First-principles data

CaLaMgTaO6 (P21) by r2SCAN -> magnetic moment per atom 0.00 Bohr magnetons per atom
Zr2CdZn2 (P4/mbm) by r2SCAN -> magnetic moment per atom 0.00 Bohr magnetons per atom
schreibersite (triiron phosphide) by r2SCAN -> magnetic moment per atom 1.74 Bohr magnetons per atom [expt.: saturation moment per atom = 1.38 μB]
CrFe3 (Pm-3m) by OFR2 -> magnetic moment per atom 0.60 Bohr magnetons per atom
antimony arsenide (R3m) by rev-vdW-DF2 -> magnetic moment per atom 0.00 Bohr magnetons per atom
BaZrSi3O9 (P-6c2) by r2SCAN -> magnetic moment per atom 0.00 Bohr magnetons per atom
potassium hypochromate (Fmm2) by HSE06 (remark: the magnetic order is undecided) -> magnetic moment per atom 0.00 Bohr magnetons per atom
CaFeAl4 (Pmma) by r2SCAN -> magnetic moment per atom 0.00 Bohr magnetons per atom
ordered Hf0.25Ti0.75N (R-3m) by r2SCAN -> magnetic moment per atom 0.00 Bohr magnetons per atom
Pb2CrF7 (P21/c) by r2SCAN+U (remark: the magnetic order is undecided) -> magnetic moment per atom 0.30 Bohr magnetons per atom
YPb3 (Pm-3m) by r2SCAN -> magnetic moment per atom 0.00 Bohr magnetons per atom
CaRhIn2 (Pnma) by r2SCAN -> magnetic moment per atom 0.00 Bohr magnetons per atom
Ta2CoB2 (P4/mbm) by r2SCAN (remark: the magnetic order is undecided) -> magnetic moment per atom 0.00 Bohr magnetons per atom
Fe6CoSi (R3m) by r2SCAN -> magnetic moment per atom 2.07 Bohr magnetons per atom
Ca3NBr3 (P21/m) by r2SCAN+rVV10 -> magnetic moment per atom 0.00 Bohr magnetons per atom
Bi2Au4O5 (Pnna) by r2SCAN -> magnetic moment per atom 0.00 Bohr magnetons per atom
Zn3Al2S6 (R3) by HSE06 -> magnetic moment per atom 0.00 Bohr magnetons per atom
BaRuO4 (P21/c) by r2SCAN -> magnetic moment per atom 0.00 Bohr magnetons per atom
AuInO2 (P63/mmc) by r2SCAN -> magnetic moment per atom 0.00 Bohr magnetons per atom
Tm2Ni3In5 (Cmc21) by r2SCAN (remark: 4f moments left out) -> magnetic moment per atom 0.00 Bohr magnetons per atom
2H-copper(I) aluminate (P63/mmc) by r2SCAN -> magnetic moment per atom 0.00 Bohr magnetons per atom
GdFeB4 (Pbam) by r2SCAN -> magnetic moment per atom 0.91 Bohr magnetons per atom
NbFe (R-3m) by r2SCAN -> magnetic moment per atom 0.00 Bohr magnetons per atom
Sr2TiRuO6 (P4/mmm) by r2SCAN (remark: the magnetic order is undecided) -> magnetic moment per atom 0.00 Bohr magnetons per atom
aluminum monosulfide (R3m) by r2SCAN -> magnetic moment per atom 0.00 Bohr magnetons per atom
Cr4Al3 (I4/mmm) by r2SCAN -> magnetic moment per atom 0.00 Bohr magnetons per atom
Mg4ZnO5 (C2/m) by HSE06 -> magnetic moment per atom 0.00 Bohr magnetons per atom
Ti4N (Cmmm) by r2SCAN -> magnetic moment per atom 0.00 Bohr magnetons per atom
Sr8Y4CuW3O24 (P-1) by r2SCAN+U+rVV10 -> magnetic moment per atom 0.00 Bohr magnetons per atom
PbTi3O7 (P21/m) by HSE06 -> magnetic moment per atom 0.00 Bohr magnetons per atom
Co7NiSi16 (Fm-3m) by r2SCAN -> magnetic moment per atom 0.00 Bohr magnetons per atom
Er4CuS3 (Cmmm) by r2SCAN (remark: 4f moments left out) -> magnetic moment per atom 0.00 Bohr magnetons per atom